First-principles data

1. Mn2 Ni1 (I4_1/amd, #141): DFT (r2SCAN) modulus of elasticity in shear 68.7 GPa, elastic modulus 173 GPa, negative ratio of transverse to axial strain 0.26, ρ 7.39 g/cm^3, bulk modulus B 121 GPa, elastic anisotropy index Aᵁ 2.1